Computed values

crystal, system, functional, remark, result
Si, "interstitial manganese atom, spin-polarized, total moment 4 μB at charge state +1 and 3 μB at charge state 0", HSE06 hybrid DFT, -, configuration-coordinate difference ΔQ between the q = +1 and q = 0 equilibrium geometries 1.04 amu^½ Å; peak atomic displacement for the +1/0 charge-state pair 0.07 Å
MoClBr2⁻(g) → MoClBr(g) + Br⁻(g), -, ωB97M-V//ωB97X-D3(BJ), not checked against measurements, reaction energy for dissociation at 0 K 2.67 eV
interstitial H in amorphous Ga2O3, 180-atom sample no. 4, HSE06 (relaxed in HSE06) + transition-state theory with r2SCAN prefactors, "a learned potential made the glass; the activation energy is too high, to judge by measurements", "E_a of defect diffusion in charge state +1, 100–400 °C 1.10 eV; lg(D_0 / cm² s⁻¹), charge state +1, Arrhenius fit over 100–400 °C -2.3"
bare W(110), "C atom (bonded to 3 C and Ru; one of 2 alike) of intact adsorbed tricarbonyl(2,3-dimethylbutadiene)ruthenium, coverage 0.88 per nm²", r2SCAN on r2SCAN+rVV10 geometries, "at best metastable, as a reacted form is lower; a charge-transfer final state, so the main line may lie higher", "Bader charge on C in the core-hole state, including the charge of the hole -1.20 e; core-hole-induced increase in the adsorbate's Bader electron count (overestimates CT) 0.81"